{"compound": "Fe-Ir compound FeIr3", "space_group": "I4/mmm, No. 139", "method": "HSE06", "electronic DOS in a window of about ±0.2 eV centered on the Fermi energy [states/eV per atom]": 0.441, "degree of spin polarisation around E_F [%]": 0.66, "highest spin moment of any atom [Bohr magnetons]": 3.578}
{"compound": "TiMoCN", "space_group": "P4mm, No. 99", "system": "fixed TiNbCN cell", "method": "PBEsol", "electronic DOS in a window of about ±0.2 eV centered on the Fermi energy [states/eV per atom]": 0.563}
{"compound": "HfWSe4 (hafnium tungsten selenide)", "space_group": "C2/m, No. 12", "method": "HSE06", "electronic DOS in a window of about ±0.2 eV centered on the Fermi energy [states/eV per atom]": 0.428}
{"compound": "Mo-Ni-Al compound MoNiAl2", "space_group": "Fm-3m, No. 225", "system": "biaxially strained by +2% in the (001) plane", "method": "PBEsol", "electronic DOS in a window of about ±0.2 eV centered on the Fermi energy [states/eV per atom]": 0.885, "mean magnitude of the group velocity on the Fermi surface [10⁵ m/s]": 3.637, "directionally averaged bare plasma frequency [eV]": 5.423, "ω_p (basal plane) [eV]": 5.529, "c-axis unscreened plasma energy [eV]": 5.203, "direction-averaged ρλ [10⁻¹⁶ Ω m²]": 7.084}